First-principles data

Calculations on MgO:Be (rock salt, 2 Be_Mg in 16 f.u.) (lowest arrangement found, stress-free, space group Cc, pseudocubic axes a ≤ b ≤ c) with LDA (remark: not checked against measurements; includes local shifts around the defects) yield an average polar displacement of Mg along a of 0.031 Å, a polar displacement parallel to b averaged over magnesium sites of 0.000 Å, an average Mg polar off-centering along c of 0.038 Å and an ionic polarisation (point-charge model, formal valences) of 19.0 μC/cm².